| crystal | symmetry | functional | result |
|---|---|---|---|
| Ag5VS4Cl2 | Amm2, No. 38 | r2SCAN | electron effective mass along the b axis 0.26 m0; electron effective mass m_e* along the c direction 0.89 m0; electron effective mass along [100] 2.5 m0 |
| PtGeSe3 | C2/m, No. 12 | r²SCAN+rVV10 | electron effective mass along the b axis 0.30 m0; electron effective mass m_e* at 5° from the (001) normal 0.31 m0; electron effective mass at 5° from the a axis 0.71 m0 |
| Rb2Y2PtO6 | C2/m, No. 12 | r2SCAN | effective mass of conduction electrons along a direction inclined 13° to the reciprocal lattice vector a* 4.2 m0; electron effective mass along the b axis 6.6 m0; m_e* at 13° from c 10 m0 |
| Y6O5F8 | C222, No. 21 | r2SCAN | electron effective mass along the b axis 1.1 m0; electron effective mass m_e* along the c direction 1.4 m0; electron effective mass along [100] 1.4 m0 |
| NaMnScF6 | P42nm, No. 102 | r²SCAN+U | m_e* (∥ ab) 3.5 m0; electron effective mass m_e* along the c direction 3.4 m0 |
| C16H22N8O | C2, No. 5 | r²SCAN+rVV10 | electron effective mass along the b axis 2.7 m0; m_e* at 6° from c 3.2 m0; effective mass of conduction electrons along a direction inclined 6° to the reciprocal lattice vector a* 4.5 m0 |
| K3GaS3 | P21/c, No. 14 | r²SCAN+rVV10 | effective mass of conduction electrons along a direction inclined 17° to the reciprocal lattice vector a* 0.38 m0; electron effective mass perpendicular to that direction 0.35 m0 |
| La2AgCuO2S2 | P-4m2, No. 115 | r2SCAN | m_e* (∥ ab) 0.38 m0; electron effective mass m_e* along the c direction 0.54 m0 |
| TiVO4 | P1 | r²SCAN+U | effective mass m_n* for electrons 10° away from [111] 1.4 m0; effective electron mass along a direction 17° from [010] 3.3 m0; effective mass m_n* for electrons 18° away from [10−1] 30 m0 |
| CaSeO3 | P21/c | r²SCAN+rVV10 | effective mass m_n* for electrons 22° away from [101] 1.8 m0; electron effective mass along the b axis 2.1 m0; effective mass m_n* for electrons 6° away from [10−1] 3.7 m0 |
| CrWO3 | P21/c, No. 14 | r²SCAN+U | electron effective mass m_e* along the c direction 1.6 m0; electron effective mass along the b axis 4.4 m0 |
| Ba3Fe2MoO9 | P-3m1, No. 164 | r²SCAN+U | m_e* (∥ ab) 1.7 m0; electron effective mass m_e* along the c direction 3.7 m0 |
| RbLiBaF4 | Cmcm, No. 63 | r2SCAN | electron effective mass m_e* along the c direction 0.52 m0; electron effective mass along [100] 0.54 m0; electron effective mass along the b axis 0.76 m0 |
| KLiMn(CO3)(PO4) | P21, No. 4 | r²SCAN+U | electron effective mass along the b axis 0.47 m0 |
| VO(SO4)·6H2O | P-1, No. 2 | r²SCAN+U+rVV10 | electron effective mass at 11° from the a axis 29 m0; effective mass m_n* for electrons 9° away from [1−11] 42 m0 |
| MgZn4Co6O16 | Cm, No. 8 | r²SCAN+U | electron effective mass along the b axis 1.8 m0; electron effective mass along [100] 1.9 m0 |